| compound | case | theory | remark | result |
|---|---|---|---|---|
| SiH2Cl2 on Ni/Si-terminated NiSi(111) with 2.6 preadsorbed PF3 per nm² | periodic surface cell of 1.16 square nanometres | rev-vdW-DF2 | - | q_Bader(ads) 0.01 e; work function shift upon adsorption 0.06 eV; highest harmonic vibrational frequency of the adsorbate 2222 1/cm |
| Rh(C2H4)2(acac) adsorbed on Rh(211) precovered with 7.9 NH per nm² | 1.78 nm² cell, acac: acetylacetonate | rev-vdW-DF2 | - | q_Bader(ads) -0.07 e; work function shift upon adsorption 0.04 eV; highest harmonic vibrational frequency of the adsorbate 3102 1/cm |
| N2 adsorbed on Si(100)-(2×1), with one F on each dimer atom | coverage 0.85 per nm², intact | r2SCAN+rVV10 | - | total Bader charge summed over the adsorbate atoms, net of nuclear charge 0.00 e; change in vacuum level on adsorption -0.03 eV |
| adsorbed CCHC(CC)CC on Al/Ru-terminated RuAl(110) | - | rev-vdW-DF2 | - | q_Bader(ads) -3.03 e; change in work function due to adsorption of one adsorbate per 1.01 nm² -0.01 eV; highest harmonic vibrational frequency of the adsorbate 3051 1/cm |
| (CH3)2NNH2 adsorbed on C6H6-precovered Mo(110) with 1.7 C6H6 per nm² | periodic surface cell of 1.75 square nanometres | rev-vdW-DF2 | - | q_Bader(ads) -0.02 e; work function shift upon adsorption -0.54 eV; highest harmonic vibrational frequency of the adsorbate 3276 1/cm |
| Hf(CH3)2(NH3)Cp2 adsorbed on Hf/N-terminated HfN(100) | - | rev-vdW-DF2 | an adsorbate's ring lies on the surface, and has nearly left its metal | q_Bader(ads) -1.78 e; change in work function due to adsorption of one adsorbate per 1.54 nm² -0.45 eV; highest harmonic vibrational frequency of the adsorbate 3430 1/cm |
| Si2Cl6 adsorbed on Si-terminated CoSi2(111) precovered with 3.4 acac per nm² | 1.49 nm² cell, acac: acetylacetonate | rev-vdW-DF2 | the surface itself rearranges; the layer rearranges into a lower form than its reference; the layer has a lower arrangement that the search missed | q_Bader(ads) -0.04 e; work function shift upon adsorption 0.16 eV; highest harmonic vibrational frequency of the adsorbate 579 1/cm |
| SiHCl2 adsorbed on the N(CH3)2-precovered Si-terminated NbSi2(10-12) surface (3.9 N(CH3)2/nm²) | periodic surface cell of 1.53 square nanometres | rev-vdW-DF2 | the surface itself rearranges; the layer rearranges into a higher form than its reference, and a lower one may exist | q_Bader(ads) -0.59 e; work function shift upon adsorption 0.49 eV; highest harmonic vibrational frequency of the adsorbate 2105 1/cm |
| Ir(EtCp)(CO)2 adsorbed on Ir(111) precovered with 7.4 O per nm² | 1.61 nm² cell | rev-vdW-DF2 | - | q_Bader(ads) 0.11 e; work function shift upon adsorption -0.85 eV; highest harmonic vibrational frequency of the adsorbate 3081 1/cm |
| AlH(CH3)2 adsorbed on Al-terminated θ-CuAl2(001) precovered with 3.8 (Cp) per nm² | periodic surface cell of 1.83 square nanometres | rev-vdW-DF2 | the surface itself rearranges; an adsorbed state may be short-lived; the search may have missed a lower arrangement of the layer | q_Bader(ads) -0.01 e; work function shift upon adsorption 0.40 eV; highest harmonic vibrational frequency of the adsorbate 2999 1/cm |
| AlCl3F at Al-terminated ZrAl3(110) (D0₂₃ phase) | - | rev-vdW-DF2 | some starts fell apart, so it may be short-lived | q_Bader(ads) -2.03 e; change in work function due to adsorption of one adsorbate per 1.47 nm² 0.42 eV; highest harmonic vibrational frequency of the adsorbate 415 1/cm |
| Ru(dmbd)(CO)3 adsorbed on Ru(10-15) precovered with 5.9 CO per nm² | 1.69 nm² cell, dmbd: 2,3-dimethylbutadiene | rev-vdW-DF2 | - | q_Bader(ads) -0.81 e; work function shift upon adsorption -0.84 eV; highest harmonic vibrational frequency of the adsorbate 3083 1/cm |